Simulation summary

Task: estimate the r²SCAN result for orthorhombic Ca5Ge2P6 (space group Pbam) (temperature: 300 K).
Answer: κph ∥ a 2.9 W m⁻¹ K⁻¹, κph ∥ b 1.9 W m⁻¹ K⁻¹ and LTC along the c-axis 5.4 W m⁻¹ K⁻¹

Task: estimate the r2SCAN+U result for rhombohedral chromium vanadium molybdenum oxide CrV2MoO6 (space group R3) (temperature: 300 K).
Answer: phonon thermal conductivity 19 W m⁻¹ K⁻¹, κL (isotopically pure) 19 W m⁻¹ K⁻¹, phonon thermal conductivity κph in grains of size 100 nm 10 W m⁻¹ K⁻¹, lattice component of thermal diffusivity 6.5 mm²/s, CV 2.95 MJ/(m³ K) and anharmonic phonon linewidth as a percentage of phonon frequency (weighted by heat capacity) 0.89

Q: What does r2SCAN+rVV10 give for monoclinic BiIn2SbTe4 (space group P2/m) (temperature: 300 K)?
A: The phonon thermal conductivity is 1.4 W m⁻¹ K⁻¹, the κL (isotopically pure) is 1.4 W m⁻¹ K⁻¹, the phonon thermal conductivity κph in grains of size 100 nm is 1.2 W m⁻¹ K⁻¹, the lattice component of thermal diffusivity is 1.1 mm²/s, the CV is 1.28 MJ/(m³ K) and the anharmonic phonon linewidth as a percentage of phonon frequency (weighted by heat capacity) is 3.7.

Q: What does r²SCAN give for monoclinic Si (space group C2/m) (temperature: 300 K)?
A: The phonon thermal conductivity is 64 W m⁻¹ K⁻¹, the κL (isotopically pure) is 66 W m⁻¹ K⁻¹, the phonon thermal conductivity κph in grains of size 100 nm is 21 W m⁻¹ K⁻¹, the lattice component of thermal diffusivity is 40 mm²/s, the CV is 1.58 MJ/(m³ K) and the anharmonic phonon linewidth as a percentage of phonon frequency (weighted by heat capacity) is 0.34.
Measurements on Si (diamond, Fd-3m) find a thermal conductivity of 1.5 W/(cm K), or 150 W/(m K).

Task: estimate the r²SCAN result for orthorhombic cesium zinc oxide Cs2Zn3O4 (space group Ibam) (temperature: 300 K).
Answer: phonon thermal conductivity 2.6 W m⁻¹ K⁻¹, κL (isotopically pure) 2.6 W m⁻¹ K⁻¹, phonon thermal conductivity κph in grains of size 100 nm 2.2 W m⁻¹ K⁻¹, lattice component of thermal diffusivity 1.2 mm²/s, CV 2.10 MJ/(m³ K) and anharmonic phonon linewidth as a percentage of phonon frequency (weighted by heat capacity) 3.2

Q: What does r²SCAN give for orthorhombic perovskite YScO3 (temperature: 600 K)?
A: The κph ∥ a is 2.1 W m⁻¹ K⁻¹, the κph ∥ b is 2.1 W m⁻¹ K⁻¹ and the LTC along the c-axis is 2.1 W m⁻¹ K⁻¹.

Task: estimate the r2SCAN+U result for rhombohedral cobalt aluminum oxide CoAl3O6 (space group R3) (temperature: 300 K).
Answer: κph ∥ a 36 W m⁻¹ K⁻¹, κph ∥ b 36 W m⁻¹ K⁻¹ and LTC along the c-axis 38 W m⁻¹ K⁻¹

Q: What does r2SCAN+rVV10 give for AlPS4 (space group P-42c) (at 300 K)?
A: The phonon thermal conductivity is 4.6 W m⁻¹ K⁻¹, the κL (isotopically pure) is 4.7 W m⁻¹ K⁻¹, the phonon thermal conductivity κph in grains of size 100 nm is 4.0 W m⁻¹ K⁻¹, the lattice component of thermal diffusivity is 3.3 mm²/s, the CV is 1.41 MJ/(m³ K) and the anharmonic phonon linewidth as a percentage of phonon frequency (weighted by heat capacity) is 1.9.